Calculated properties

Within rev-vdW-DF2, Co(CO)(NO) on the mixed cobalt/silicon-terminated CoSi (100) surface is found to have a total net Bader charge summed over the adsorbate atoms of -0.54 e, an adsorbate-induced work function change, one adsorbate per 1.17 nm² of 0.48 eV and a wavenumber of the stiffest harmonic adsorbate mode of 1991 cm⁻¹.